Simulation summary

- Bi4Te5S in Cm, holes: HSE06 + spin-orbit coupling Seebeck coefficient (1e+18 cm⁻³ doping, 300 K) 37 μV/K, Seebeck coefficient (1e+19 cm⁻³ doping, 300 K) 232 μV/K, Seebeck coefficient (1e+20 cm⁻³ doping, 300 K) 122 μV/K, Seebeck coefficient (1e+21 cm⁻³ doping, 300 K) 23 μV/K
- Ga2GeSe in I-42d, holes: r2SCAN + spin-orbit coupling (remark: The undoped crystal's own electrons and holes change the coefficient by 10 μV/K or more up to 10¹⁸ per cm³ at 900 K, and the second set's often at heavier doping and lower temperature too. Those values hang on the gap, and on giving electrons and holes the same relaxation time. r2SCAN usually makes a gap too narrow. HSE06 gives these bands a gap of 1.14 eV) Seebeck coefficient (1e+18 cm⁻³ doping, 300 K) 504 μV/K, Seebeck coefficient (1e+19 cm⁻³ doping, 300 K) 312 μV/K, Seebeck coefficient (1e+20 cm⁻³ doping, 300 K) 154 μV/K, Seebeck coefficient (1e+21 cm⁻³ doping, 300 K) 58 μV/K